[PBE0-D3(BJ)/SMD//B3LYP-D4] Si-Ge bond oxidation in SiGe (modeled as a Si(GeH3)(SiH3)(OH)-GeH3 cluster) by peracetic acid (PAA) in aqueous solution, with 3 extra water molecules treated explicitly, 1 mol L⁻¹ etchant, oxidation via a multistep mechanism (remark: this method missed its lab check; the change with temperature is unreliable; ωB97M-V's barriers for Ge and SiGe are far above those from measured etch rates): log10 of the Eyring rate constant per bond (s⁻¹) at 80 °C and 1 M etchant = -0.4
[PBE0-D3(BJ)/SMD//B3LYP-D4] aqueous oxidation of the Si-Si bond of SiH(OH)-SiH2 in the ring SiH(OH)(SiH2)5 (a cluster model of amorphous silicon) by peracetic acid, with 3 extra water molecules treated explicitly, 1 mol L⁻¹ etchant, oxidation via a multistep mechanism (remark: this method missed its lab check; the change with temperature is unreliable): log10 of the Eyring rate constant per bond (s⁻¹) at 80 °C and 1 M etchant = 0.7
[r2SCAN-D4/SMD//B3LYP-D4] reaction of HCl with AlCl2(H2O)–NHAl(OH)2(H2O) (model compound for AlN) that cleaves the Al–N linkage in aqueous solution, 3 more waters included explicitly, 1 mol dm⁻³ etchant with its components already associated, metal first takes up the new ligand (remark: this method missed its lab check; the change with temperature is unreliable; a structure keeps a stray imaginary mode; the metal has fewer neighbors than in many solids, so may react far more easily than its film; the metal may hold too few waters; ωB97M-V's barriers on metals are below measured ones; forms with a further bridge, which can be much lower, were left out): log10 of the Eyring rate constant per bond (s⁻¹) at 80 °C and 1 M preassociated etchant = 0.3
[ωB97M-V/C-PCM//B3LYP-D4] aqueous oxidation of the Si(OH)-Si back bond at a corner site of an H-capped Si10 cluster modelling silicon (111), by ClO⁻, one-step oxidation, [etchant] = 1 M, 3 extra explicit H2O (remark: this method missed its lab check; the change with temperature is unreliable; only the oxidant's O transfer was searched, and its Cl transfer may be much faster): log10 of the Eyring rate constant per bond (s⁻¹) at 80 °C and 1 M etchant = 5.8
[LC-ωPBE-D3(BJ)/SMD//B3LYP-D4] wet-etch step in which aqueous NH2O⁻ breaks the Si-H bond in silicon native oxide (modeled as the cluster Si(OSiH3)2(SiH3)-H), 3 extra explicit H2O, [etchant] = 1 M, associative pathway (remark: this method missed its lab check; the change with temperature is unreliable): log10 of the Eyring rate constant per bond (s⁻¹) at 80 °C and 1 M etchant = 5.6
[LC-ωPBE-D3(BJ)/SMD//B3LYP-D4] aqueous oxidation of the Si-Si bond of SiF3-SiH2CH3 (a cluster model of carbon-doped silicon) by peracetic acid, with 3 extra water molecules treated explicitly, 1 mol L⁻¹ etchant, oxidation via a multistep mechanism (remark: this method missed its lab check; the change with temperature is unreliable): log10 of the Eyring rate constant per bond (s⁻¹) at 80 °C and 1 M etchant = 0.3
[PBE0-D3(BJ)/SMD//B3LYP-D4] the aqueous cleavage of the Si-Si bond of SiF3-SiH2CH3 (a cluster model of carbon-doped silicon) by F⁻, 3 further explicit waters, etchant at 1 mol/L, associative path (remark: this method missed its lab check; the change with temperature is unreliable): log10 of the Eyring rate constant per bond (s⁻¹) at 80 °C and 1 M etchant = -1.8
[ωB97M-V/C-PCM//B3LYP-D4] aqueous GeH2(SiH3)-SiH3 + F⁻ reaction (Ge–Si cleavage, SiGe cluster model), 1 M etchant, +4 explicit H2O, direct reaction, no adduct formed (remark: this method missed its lab check; the change with temperature is unreliable; ωB97M-V's barriers for Ge and SiGe are far above those from measured etch rates): log10 of the Eyring rate constant per bond (s⁻¹) at 80 °C and 1 M etchant = -12.7
[LC-ωPBE-D3(BJ)/SMD//B3LYP-D4] Si(SiH3)3-SiH3 + HF2⁻ + NH4⁺ (aqueous Si–Si cleavage, Si cluster model), 3 extra explicit H2O, [preassociated etchant] = 1 M, direct route, no adduct (remark: this method missed its lab check; the change with temperature is unreliable): log10 of the Eyring rate constant per bond (s⁻¹) at 80 °C and 1 M preassociated etchant = -11.2
[DLPNO-CCSD(T)/CBS//B3LYP-D4 plus ωB97M-V/SMD solvation] cleavage of the Si–O bond in SiH(CH3)2-OSiH3 (a model cluster for a silylated oxide or low-k dielectric) by aqueous OH⁻, 3 extra explicit H2O, [etchant] = 1 M, associative pathway (remark: this method missed its lab check; the change with temperature is unreliable): log10 of the Eyring rate constant per bond (s⁻¹) at 80 °C and 1 M etchant = 2.3
[ωB97M-V/C-PCM//B3LYP-D4] aqueous reaction of water with the SiGe model cluster Si(GeH3)(SiH3)(OH)-GeH3 that breaks the Si–Ge bond, extra explicit H2O: 3, medium: pure water, mechanism: direct with no adduct (remark: this method missed its lab check; the change with temperature is unreliable; ωB97M-V's barriers for Ge and SiGe are far above those from measured etch rates): log10 of the Eyring rate constant per bond (s⁻¹) in pure water at 80 °C = -2.9, log10 of the Eyring rate constant per bond (s⁻¹) in pure water at 160 °C = -1.7
[ωB97M-V/C-PCM//B3LYP-D4] oxidative attack of the ClO⁻ ion in water on the Si–Si bond of Si(OH)2-Si at a (100)-type edge of the hydrogen-terminated Si10 cage model of silicon, one-step oxidation, [etchant] = 1 M, 3 extra explicit H2O (remark: this method missed its lab check; the change with temperature is unreliable; only the oxidant's O transfer was searched, and its Cl transfer may be much faster): log10 of the Eyring rate constant per bond (s⁻¹) at 80 °C and 1 M etchant = 6.6